Calculated properties

At the PBEsol on HSE06 geometries level, an O–vacancy defect pair (O_N–V_B) in BN (F-43m, no. 216) (charge -1, spin 1/2, about Cs symmetry, nucleus: B with 4 N at 1.52 to 1.59 Å, 1.52 Å from the atom with the most spin, mean of 2 alike) shows an a_iso(¹¹B) of -10.2 MHz, a dipolar hyperfine coupling T of ¹¹B (A∥ = a_iso + 2T) of 2.14 MHz, a ¹¹B quadrupolar coupling constant CQ of -0.60 MHz and a Voronoi spin population of the atom of 0.001 electrons.
According to r2SCAN, Sb on the Ti site (Sb_Ti) in Ti5Si3 (P6_3/mcm, no. 193) (lowest-energy inequivalent site, rich limits bounded by the elemental phases or spontaneous vacancy formation, competing compounds not considered) (remark: not checked against measurements) has a solution energy of Sb under Ti-rich conditions, relative to bulk Sb of 2.90 eV and a solution energy of Sb under Si-rich conditions, relative to bulk Sb of 1.59 eV.
According to HSE06, Al on Si's site next to Bi on Si's site in diamond cubic Si (Fd-3m) (in its lowest form at each charge) has a minimum principal component of the elastic dipole tensor for q = 0 (positive = expansive) of 11.1 eV, a middle principal value of the elastic dipole tensor Pij at q = 0 (positive = expands the crystal) of 12.3 eV and a maximum eigenvalue of the elastic dipole tensor Pij for q = 0 (positive = expansive) of 12.3 eV.
According to PBEsol on HSE06 geometries, Si on Hf's site next to Si on Hf's site in HfZrO4 (Pc) (polar orthorhombic phase, Hf and Zr in alternate (001) planes, charge -1, spin 1/2, about C1 symmetry, nucleus: Zr with 8 O at 2.15 to 2.62 Å, with the most spin) (remark: not checked against measurements; this charge is never the stable one) has a CQ(⁹¹Zr) of 44.6 MHz.